{"formula": "CsRb2Ge2Br7", "sg": "C2/m, #12", "xc": "r2SCAN+rVV10 shifted to the HSE06 gap", "theoretical E_onset − Eg [eV]": 0.01, "threshold energy for direct absorption of 10 per micrometer [eV]": 2.35, "direct absorption coefficient at 589 nm [per μm]": 6.0, "ideal solar cell efficiency for a 0.5 μm thick absorber with direct absorption only [%]": 30.0}
{"formula": "BaVO3", "sg": "C2221, #20", "xc": "r2SCAN+U shifted to the HSE06 gap", "refractive index in the long-wavelength limit": 2.40, "optical dielectric constant": 5.75, "refractive index at a wavelength of 589 nm": 2.70, "optical anisotropy Δn in the long-wavelength limit": 0.072, "birefringence (λ = 589 nm)": 0.120, "threshold energy for direct absorption of 1 per micrometer [eV]": 2.40}
{"formula": "Sc3InGa2", "sg": "P4/mmm", "xc": "r2SCAN", "maximum ρλ over the transport axes [×10⁻¹⁶ Ω m²]": 28.7}
{"formula": "Ca2Ni3", "sg": "Cmce, #64", "xc": "r2SCAN", "abs. cross section per particle volume (small sphere in water, 400–700 nm) [μm²/μm³]": 18, "abs. cross section per particle volume (small sphere in water, 700–1350 nm) [μm²/μm³]": 5.0}
{"formula": "AgSiF6", "sg": "P-1", "xc": "r2SCAN", "C24 [GPa]": 12.1, "C25 [GPa]": -10.6, "C26 [GPa]": -2.7, "C34 [GPa]": -12.4, "C35 [GPa]": 4.6, "C36 [GPa]": 0.4}
{"formula": "LaRu2Sb2", "sg": "I4/mmm, #139", "xc": "r2SCAN", "minimum ruthenium–antimony bond distance d_min [Å]": 2.58, "minimum lanthanum–antimony bond distance d_min [Å]": 3.48}
{"formula": "Ba4CoNbO8", "sg": "Cmmm, #65", "xc": "r2SCAN+U", "energy offset ΔE to the next same-spin valence band [eV]": 0.31}
{"formula": "Ca3YZn4", "sg": "P4/mmm", "xc": "r2SCAN", "calcium 3d density of states at the Fermi energy per eV per calcium atom": 0.59, "yttrium 4d density of states at the Fermi energy per eV per yttrium atom": 1.05, "zinc 3d density of states at the Fermi energy per eV per zinc atom": 0.007}